Computed values

r2SCAN meta-GGA run on AgScMoO₅ [No. 81] finished: volume = 20 Å³/atom